rock-salt HfN [Fm-3m], +2.4% biaxial strain in the (001) plane
functional: optB88-vdW
remark: without LO-TO splitting
top optical phonon: 512 cm-1

scandium tantalate [No. 14], -3.6% biaxial strain in the (001) plane
functional: optB88-vdW
remark: doubtful
hole mass (harmonic mean over directions): 2.306 m_e

TaNb3C3 [No. 160], +1.5% biaxial strain in the (0001) plane
functional: MACE-MPA-0 (machine-learned potential)
volume: 12.7 Å³/atom

ordered Ge0.5Si0.5O2 [No. 5]
functional: MACE-MPA-0 (machine-learned potential)
volume: 16.5 Å³/atom